{"formula": "NaAgC2N2", "sg": "R-3m", "case": "Cd substituting for Ag, 1 in 4", "xc": "PBE0-1/3", "computed HOMO-LUMO gap [eV]": 0.000}
{"formula": "chalcopyrite CdSnAs2", "sg": "I-42d", "case": "Te substituting for As, 1 in 20", "xc": "r2SCAN", "computed HOMO-LUMO gap [eV]": 0.000}
{"formula": "Al3 As5 Ga3 Sb1", "sg": "Pm, no. 6", "case": "neutral V_As (site 5 of 5), 24-site supercell", "xc": "r²SCAN+rVV10", "computed HOMO-LUMO gap [eV]": 0.000}
{"formula": "La5Y3S8", "sg": "R-3m", "case": "Ba substituting for La (site 1 of 3), 1 in 10", "xc": "r2SCAN", "computed HOMO-LUMO gap [eV]": 0.000}